Yb2SI2 (R-3m)
functional: r2SCAN+rVV10
formation energy: -2.01 eV/atom

La3Zn3SbSi2O14 (P321)
functional: r²SCAN
quadrupole coupling size (Zn): 21.0 MHz
highest NQR line (Zn): 6.26 MHz
field gradient Vzz (Sb): -0.29 ×10²¹ V/m²
field gradient's asymmetry (Sb): 0.00
quadrupole coupling size (Sb): 3.83 MHz
highest NQR line (Sb): 1.15 MHz

TaAlSi (Fdd2)
functional: r²SCAN
formation energy: -0.38 eV/atom

Pd2PtIn (Pmmn)
functional: r²SCAN
interband ε2 (0.5 eV): 77
interband ε2 (0.75 eV): 43
interband ε2 (1 eV): 33
interband ε2 (1.25 eV): 30
interband ε2 (1.5 eV): 29
interband ε2 (2 eV): 18